DFT results

* gas-phase dissociative electron attachment e⁻ + Ge(allyl)2 → Ge(allyl) + allyl⁻: ωB97M-V//ωB97X-D3(BJ) (remark: not checked against measurements) reaction threshold energy from thermochemistry at 0 K 1.55 eV
* amorphous InGaZnO4 of low density (5.53 g/cm³), In atom (with a share of the trapped electrons; neighbours O at 2.15, 2.15, 2.15 and 2.47 Å; nearest metal In at 2.75 Å; 2.03 Å from the defect) at an O vacancy (charge 0; the missing O was bonded to 2 In and 1 Ga; nearest metals In at 1.5 Å, In at 2.0 Å, Ga at 2.9 Å, Ga at 3.2 Å and In at 3.2 Å): LAK on r2SCAN geometries (remark: such values missed their lab check, which had only other elements; a learned potential made the glass) C_Q(¹¹⁵In) -295 MHz, EFG asymmetry parameter η 0.60